r²SCAN+rVV10 predicts that YInBi$_{2}$ (P4/mmm) (remark: metallic, and in good metals electrons carry most of the heat) has a bulk over shear modulus of 2.44, a longitudinal sound speed of 2.97 km/s, a transverse sound speed of 1.53 km/s, a mean sound speed of 1.71 km/s, a Debye temperature of 167 K and a minimum lattice thermal conductivity of 0.36 W/(m K).